First-principles data

SevenNet-l3i5 (machine-learned potential) run on TiPt2Ni (P4/mmm) finished: energy of formation = -0.76 eV/atom